DFT results

Crystal; Symmetry; Case; Method; E_surf [J m-2]
WC-type NbN; P-6m2; (11-20) slab, slab thickness = 7.3 Å; GGA-PBEsol; 3.21